Simulation summary

Al$_{4}$GaIn$_{3}$Sb$_{7}$As (Pm, #6) was studied in vdW-DF2, where its mixing energy relative to In$_{3}$GaAl$_{4}$Sb$_{8}$ and In$_{3}$GaAl$_{4}$As$_{8}$ in the Pm structure equals 2.171 meV atom⁻¹.